According to hybrid DFT (HSE06), tetragonal CaLa2Li3 in P4/mmm has a theoretical energy gap of 0.0 eV.